r2SCAN meta-GGA run on Bi4 Y2 Zn3 (space group P63/mmc) finished: density = 7.67 g/cm³, energy above competing phases = 126 meV/atom, cohesive energy = 2.81 eV/atom, states at Fermi level = 0.12 per eV per atom
rev-vdW-DF2 run on Cl1 O1 Tl1 (space group Pmmn) finished: energy of formation = -0.8 eV per atom
HSE06 hybrid DFT run on Be2 Br1 Cl3 (space group C2) finished: net moment = 0.0 μB per atom
r2SCAN meta-GGA run on Au1 Cl3 Li2 (space group R-3m) finished: volume = 20 Å³ per atom
r2SCAN+rVV10 run on Ge1 P2 Sr1 (space group I-42d) finished: bulk modulus = 55 GPa
r2SCAN meta-GGA run on Cu2 Y1 (space group P6/mmm), (0001) surface finished: surface energy = 1.3 J/m²
r2SCAN+rVV10 run on Cd2SnSe4 (space group P1) finished: volume = 28 Å³ per atom
r2SCAN meta-GGA run on C3 V1 W3 (space group P63mc), nonmagnetic calculation finished: volume = 11 Å³ per atom
DFT (PBE) run on In2 Pt1 Sr1 (space group Cmcm) finished: density = 8.46 g/cm³, energy above competing phases = -36 meV/atom, cohesive energy = 3.62 eV/atom, states at Fermi level = 0.46 per eV per atom
r2SCAN meta-GGA run on Ge1 Mn1 Ti1 (space group P-62m) finished: volume = 15 Å³ per atom
HSE06 hybrid DFT run on Cr2 Se6 V3 (space group R3) finished: calculated band gap = 0.6 eV
r2SCAN meta-GGA run on Ag3 In2 Sr1 (space group P6/mmm), nonmagnetic calculation finished: energy of formation = -0.3 eV per atom
DFT (PBE) run on F5 K1 Ti1 (space group C2221) finished: net moment = 0.0 μB per atom
r2SCAN+rVV10 run on Pb1 S2 Ta2 (space group P-6m2) finished: calculated band gap = 0.0 eV
r2SCAN meta-GGA run on Al1 Mo1 Ti2 (space group I4/mmm) finished: density = 5.72 g/cm³, energy above competing phases = 7 meV/atom, cohesive energy = 4.99 eV/atom, states at Fermi level = 0.71 per eV per atom
r2SCAN+D4 run on IrPTe (space group Pmn21) finished: net moment = 0.0 μB per atom
G0W0@HSE06 with spin-orbit coupling run on Sr2PdO3 (space group Immm), start: HSE06 finished: calculated band gap = 2.9 eV
r2SCAN meta-GGA run on KHgCd (space group Pnma) finished: energy of formation = -0.2 eV per atom
r2SCAN meta-GGA run on NaAgZr2F11 (space group P-1) (remark: the magnetic order is undecided) finished: largest atomic moment = 0.62 μB, magnetisation = 0.05 T, lead of parallel spins over the best other order = 0.0 meV per magnetic atom
r2SCAN+U run on Ba1 Bi1 La1 Mn1 O6 (space group P21) finished: volume = 14 Å³ per atom
HSE06 hybrid DFT run on Cr1 Na1 O6 Tc2 (space group Cm) finished: volume = 13 Å³ per atom
r2SCAN+rVV10 run on I1 Na1 O2 Tl4 (space group I4/mcm) finished: calculated band gap = 0.9 eV
r2SCAN+rVV10 run on Be1 Pt2 Ti3 (space group P21/m) finished: volume = 15 Å³ per atom
r2SCAN meta-GGA run on As1 Cr2 Mo1 O8 (space group Immm) finished: largest atomic moment = 2.33 μB, magnetisation = 0.00 T, lead of parallel spins over the best other order = -18 meV per magnetic atom